compound, system, method, remark, result
"Si(100)-(2×1), with one Br on each dimer atom", "etch step (*Si)2(*SiBr)SiBr + H(g) → Si-H-Si, with the radical bridging the two atoms whose bond has parted (H• breaking the Si-Si back bond), 1.18 nm² cell", RPBE//r2SCAN+rVV10, not checked against measurements, E_ads before reaction (negative = bound) 0.09 eV; ΔE from the separated reactants to the product -0.70 eV
α-cristobalite SiO₂(101) with 4.9 Q3 silanols (single Si-OH) per nm², "reaction O-MoCl4* + iPrOH → O-MoCl3(OiPr)* + HCl (co-reactant's ligand exchange; following O-H* + MoCl5 → O-MoCl4* + HCl; the grafted Mo is bonded to one O of the surface), 1.63 nm² supercell", rev-vdW-DF2//r2SCAN+rVV10, not checked against measurements, "E_ads before reaction (negative = bound) -1.11 eV; energy change on going from the separated reactants to the separated products 0.05 eV; energy of the separated products relative to the separated reactants, at the best site found -0.56 eV; energy change from separated reactants to products still adsorbed on the surface -0.35 eV; energy cost of desorbing the gaseous product from the surface 0.40 eV"